Crystal	Case	Method	Remark	Bond length Ge-Si [Å]	Shortest bond length Ge-Ge [Å]	Longest bond length Ge-Ge [Å]
Si₀.₅Ge₀.₅(100) with every Si–Ge dimer saturated by OH (on Si) and H (on Ge), adjacent dimers in a row oppositely oriented	surface Ge atom (bonded to Si and 3 Ge; 2.7 Å below the surface's top heavy atom; one of 3 alike)	r2SCAN+rVV10	one random arrangement of the alloy	2.39	2.43	2.46